First-principles data

[r2SCAN+rVV10] K2Bi2US6 (C2/m): DOS effective mass md* of the conduction band = 11 m₀, effective density of states for electrons at T = 300 K = 8.7e+20 cm⁻³, energy separation to the next conduction band of the same spin = 0.00 eV, effective hole mass = 16 m₀, hole DOS effective mass = 8.9 m₀, effective density of states in the valence band at 300 K = 6.7e+20 cm⁻³
[r2SCAN+rVV10] KInZrCl₆ (potassium indium zirconium chloride) (#163): DOS effective mass md* of the conduction band = 3.5 m₀, effective density of states for electrons at T = 300 K = 1.6e+20 cm⁻³, ΔE to next CB = 0.10 eV, effective hole mass = 0.87 m₀, hole DOS effective mass = 0.84 m₀, effective density of states in the valence band at 300 K = 1.9e+19 cm⁻³
[r2SCAN meta-GGA] Bi₃KO₄Cl₂ (#63): DOS effective mass md* of the conduction band = 0.49 m₀, effective density of states for electrons at T = 300 K = 8.7e+18 cm⁻³, ΔE to next CB = 0.38 eV, effective hole mass = 2.4 m₀, hole DOS effective mass = 3.7 m₀, effective density of states in the valence band at 300 K = 1.8e+20 cm⁻³
[r2SCAN+U] KCeF₄ (potassium cerium fluoride) (#62): DOS effective mass md* of the conduction band = 33 m₀, effective density of states for electrons at T = 300 K = 4.7e+21 cm⁻³, energy separation to the next conduction band of the same spin = 0.00 eV, energy separation to the opposite-spin conduction band minimum = 0.87 eV, hole DOS effective mass = 22 m₀, effective density of states in the valence band at 300 K = 2.6e+21 cm⁻³
[r2SCAN+rVV10] LiInSnCl₆ (lithium indium tin chloride) (#163): DOS effective mass md* of the conduction band = 2.3 m₀, effective density of states for electrons at T = 300 K = 8.6e+19 cm⁻³, ΔE to next CB = 0.15 eV, effective hole mass = 0.89 m₀, hole DOS effective mass = 1.4 m₀, effective density of states in the valence band at 300 K = 4.2e+19 cm⁻³
[r2SCAN meta-GGA] Li₂Cs₂B₂P₄O₁₅ (#2): DOS effective mass md* of the conduction band = 0.53 m₀, effective density of states for electrons at T = 300 K = 9.7e+18 cm⁻³, ΔE to next CB = 0.65 eV, effective hole mass = 32 m₀, hole DOS effective mass = 11 m₀, effective density of states in the valence band at 300 K = 9.8e+20 cm⁻³
[r2SCAN meta-GGA] indium(III) oxide (#62): DOS effective mass md* of the conduction band = 0.15 m₀, effective density of states for electrons at T = 300 K = 1.4e+18 cm⁻³, ΔE to next CB = 1.81 eV, effective hole mass = 2.7 m₀, hole DOS effective mass = 5.0 m₀, effective density of states in the valence band at 300 K = 2.8e+20 cm⁻³
[r2SCAN+rVV10] C₁₂H₁₄N₂O₇S (#2): DOS effective mass md* of the conduction band = 21 m₀, effective density of states for electrons at T = 300 K = 2.3e+21 cm⁻³, ΔE to next CB = 0.17 eV, effective hole mass = 3.3 m₀, hole DOS effective mass = 7.1 m₀, effective density of states in the valence band at 300 K = 4.7e+20 cm⁻³
[r2SCAN meta-GGA] Li2LaNpO2Se2 (P4mm): DOS effective mass md* of the conduction band = 0.54 m₀, effective density of states for electrons at T = 300 K = 1e+19 cm⁻³, energy separation to the next conduction band of the same spin = 0.20 eV, effective hole mass = 23 m₀, hole DOS effective mass = 20 m₀, effective density of states in the valence band at 300 K = 2.2e+21 cm⁻³
[r2SCAN meta-GGA] RbLuSe₂O₈ (#147): DOS effective mass md* of the conduction band = 0.59 m₀, effective density of states for electrons at T = 300 K = 1.1e+19 cm⁻³, ΔE to next CB = 1.23 eV, effective hole mass = 7.4 m₀, hole DOS effective mass = 10 m₀, effective density of states in the valence band at 300 K = 8.1e+20 cm⁻³
[r2SCAN+rVV10] ordered Mg₀.₅Zn₀.₅Se (#62): DOS effective mass md* of the conduction band = 0.22 m₀, effective density of states for electrons at T = 300 K = 2.6e+18 cm⁻³, ΔE to next CB = 0.56 eV, effective hole mass = 0.85 m₀, hole DOS effective mass = 1.6 m₀, effective density of states in the valence band at 300 K = 5.1e+19 cm⁻³
[r2SCAN meta-GGA] zinc selenate (#62): DOS effective mass md* of the conduction band = 0.43 m₀, effective density of states for electrons at T = 300 K = 7.1e+18 cm⁻³, ΔE to next CB = 1.68 eV, effective hole mass = 2.8 m₀, hole DOS effective mass = 4.7 m₀, effective density of states in the valence band at 300 K = 2.5e+20 cm⁻³